Calculated properties

AuCuSn₂ (P3̄m1) | LDA | frequency of the lowest Γ-point optical mode (negative values denote imaginary frequencies): 86.63 cm-1
GaS, sheet | revPBE+D3(BJ) | frequency of the lowest Γ-point optical mode (negative values denote imaginary frequencies): 66.50 cm-1
YCl3, sheet | r2SCAN | frequency of the lowest Γ-point optical mode (negative values denote imaginary frequencies): 58.59 cm-1
H₄MgO₄Zn (C2/m) | r2SCAN+D3(BJ) | frequency of the lowest Γ-point optical mode (negative values denote imaginary frequencies): 151.1 cm-1
CuLiNa₂Se₂ (P6̄m2), +1% biaxial (0001) strain at constant perpendicular cell length | SevenNet-l3i5 (machine-learned potential) | frequency of the lowest Γ-point optical mode (negative values denote imaginary frequencies): 43.61 cm-1
BaO₆PbZr₂ (Pmm2) | PW91 | frequency of the lowest Γ-point optical mode (negative values denote imaginary frequencies): 49.56 cm-1
SiSSe (P3m1), on the lattice of GeSSe | PBE+D3(BJ) | frequency of the lowest Γ-point optical mode (negative values denote imaginary frequencies): 172.8 cm-1
Cs4ZnCl6 (Im-3m), at 1.5 GPa | PBEsol | frequency of the lowest Γ-point optical mode (negative values denote imaginary frequencies): 35.99 cm-1 | mean high-frequency relative permittivity: 2.600
4H diamond (C) | PBEsol | frequency of the lowest Γ-point optical mode (negative values denote imaginary frequencies): 388.2 cm-1 | mean high-frequency relative permittivity: 5.860 | zero-frequency electronic refractive index (directional average): 2.421 | refractive index difference n_e − n_o: 0.045 [experimental value: C (diamond, Fd-3m): refractive index = 2.4 (293 K); C (graphite, P63/mmc): size of the birefringence = 0.5 (single crystal); C (tetrahedrally coordinated): electronic permittivity = 5.66]
ordered W₀.₅Mo₀.₅N (P3m1), uniaxial strain ε = +2.25% along [0001] | PBEsol | frequency of the lowest Γ-point optical mode (negative values denote imaginary frequencies): 92.95 cm-1
HfGeO4 (Cmmm), +1.8% shear strain between [001] and [100] | MACE-MPA-0+D3(BJ) (machine-learned potential) | frequency of the lowest Γ-point optical mode (negative values denote imaginary frequencies): 121.3 cm-1
PtS2 (P-3m1) | optB88-vdW | frequency of the lowest Γ-point optical mode (negative values denote imaginary frequencies): 288.6 cm-1